{"compound": "regular Ge-Ge bond near the GeO2/Ge(001) interface with an F atom added", "system": "distance from interface 1 into the Ge: 1.1 Å", "method": "HSE", "remark": "one site in one model; this method missed its lab check", "ε(+1/-1) − E_VBM, Ge [eV]": 0.30}